gaseous Sc(OMe)2 (name: dimethoxoscandium) was studied in ωB97X-D3(BJ), where its E_ZPE equals 2.255 eV.
gaseous SnMe3(OiPr) (name: isopropoxotrimethyltin) was studied in ωB97X-D3(BJ), where its E_ZPE equals 5.634 eV.
Within ωB97X-D3(BJ), gaseous AlMe(nBu)⁻ (singlet, anion of: butyl(methyl)aluminium) is found to have an E_ZPE of 4.214 eV.
Within ωB97X-D3(BJ), gaseous AlFCl2⁻ (doublet, anion of: dichlorofluoroaluminium) is found to have an E_ZPE of 0.131 eV.
Within ωB97X-D3(BJ), gaseous HfF(NMe2)2⁺ (singlet, cation of: bis(dimethylamido)fluorohafnium) is found to have an E_ZPE of 4.549 eV.
gaseous Rh(acac)3 (name: tris(acetylacetonato)rhodium) was studied in ωB97X-D3(BJ), where its E_ZPE equals 9.364 eV.
gaseous InCl3(CO) (name: carbonyltrichloroindium) was studied in ωB97X-D3(BJ), where its E_ZPE equals 0.275 eV, its minimum harmonic frequency ω_min equals 42 cm⁻¹ and its highest harmonic vibrational frequency equals 2311 cm⁻¹.
gaseous Mg(tBu)Cl⁺ (doublet, cation of: (tert-butyl)chloromagnesium) was studied in ωB97X-D3(BJ), where its E_ZPE equals 3.273 eV.
gaseous GaH(OMe)2 (name: hydridodimethoxogallium) was studied in ωB97X-D3(BJ), where its E_ZPE equals 2.478 eV.
Within ωB97X-D3(BJ), gaseous Sn(SiCl3)Cl3⁺ (doublet, cation of: trichloro(trichlorosilyl)tin) is found to have an E_ZPE of 0.276 eV, a minimum harmonic frequency ω_min of 22 cm⁻¹ and a highest harmonic vibrational frequency of 705 cm⁻¹.
Within ωB97X-D3(BJ), gaseous Ru(CO)4(thf)⁻ (doublet, in loosely held pieces, anion of: tetracarbonyl(tetrahydrofuran)ruthenium) is found to have an E_ZPE of 4.096 eV.
gaseous LaH(vinyl)2⁺ (doublet, rearranged, cation of: hydridodivinyllanthanum) was studied in ωB97X-D3(BJ), where its E_ZPE equals 2.477 eV.
Within ωB97X-D3(BJ), gaseous cod⁺ (doublet, cation of: 1,5-cyclooctadiene) is found to have an E_ZPE of 4.901 eV.
Within ωB97X-D3(BJ), gaseous HfEtCl3⁺ (doublet, cation of: trichloro(ethyl)hafnium) is found to have an E_ZPE of 1.788 eV.
gaseous SiCpH3⁺ (doublet, cation of: (cyclopentadienyl)silane) was studied in ωB97X-D3(BJ), where its E_ZPE equals 2.960 eV.
gaseous CaBr (name: calcium monobromide) was studied in ωB97X-D3(BJ), where its E_ZPE equals 0.019 eV and its harmonic frequency ω_e equals 312 cm⁻¹.
gaseous InMe(SMe)⁺ (singlet, cation of: (methanethiolato)(methyl)indium) was studied in ωB97X-D3(BJ), where its E_ZPE equals 2.060 eV.
gaseous InH2(PH3)⁺ (singlet, cation of: dihydrido(phosphine)indium) was studied in ωB97X-D3(BJ), where its E_ZPE equals 1.077 eV and its highest harmonic vibrational frequency equals 2554 cm⁻¹.
gaseous SiClI2⁺ (singlet, cation of: chlorodiiodosilyl radical) was studied in ωB97X-D3(BJ), where its E_ZPE equals 0.120 eV.
gaseous BS (name: boron monosulfide) was studied in ωB97X-D3(BJ), where its E_ZPE equals 0.076 eV and its harmonic frequency ω_e equals 1229 cm⁻¹.
gaseous InCl2 (name: indium dichloride) was studied in ωB97X-D3(BJ), where its E_ZPE equals 0.050 eV.
Within ωB97X-D3(BJ), gaseous MoO2(OEt)⁺ (singlet, cation of: ethoxodioxomolybdenum) is found to have an E_ZPE of 2.113 eV.
gaseous FeBr⁻ (quintet, anion of: iron monobromide) was studied in ωB97X-D3(BJ), where its E_ZPE equals 0.013 eV and its harmonic frequency ω_e equals 212 cm⁻¹.
gaseous Te(iPr)Cl⁺ (doublet, cation of: chloro(isopropyl)tellurium) was studied in ωB97X-D3(BJ), where its E_ZPE equals 2.599 eV.